Calculated properties

* SnS2 (tin(IV) sulfide) (R-3m), (0001) face: r2SCAN+rVV10 ionization energy 7.08 eV; vs expt.: SnS2 (P-3m1): ionisation energy 6.44 eV (single crystal, 300 K, slight surface contamination, possible band bending, XPS)
* Ba3Al2P4(1 0 1) slab (Pnma): r²SCAN ionization energy 2.61 eV
* Li6Ti2O7 (C2/c), (201) surface: r²SCAN ionization energy 5.53 eV
* Ca2ZrO4(1 1 1) slab (Pbam): r²SCAN ionization energy 5.04 eV